| Compound | Space group | System | Theory | Result | lab value |
|---|---|---|---|---|---|
| wurtzite boron monophosphide | No. 186 | +4.5% shear deformation between [1-100] and [11-20] | GFN1-xTB (tight binding) | theoretical E$_{g}$ 2.21 eV | unstrained BP (phase not stated): band gap 2.1 eV (approximate value) |
| xenon(II) fluoride (XeF$_{2}$) | No. 139 | at a pressure of 2 GPa | HSE06+D3 | cell volume per atom 19.8 Å³/atom | - |
| Yb$_{3}$InN$_{2}$ | No. 194 | - | r²SCAN | D$_{calc}$ 9.499 g/cm^3; average nearest-neighbor distance ⟨d$_{NN}$⟩ 2.491 Å; unit cell dimension a 3.422 Å; cell length c 22.82 Å; average distance from the Yb site to the atoms in its nearest-neighbour shell 2.378 Å | - |
| AsGaO$_{2}$S | No. 99 | - | PBEsol+D3(BJ) | formation enthalpy -1.08 eV atom⁻¹ | - |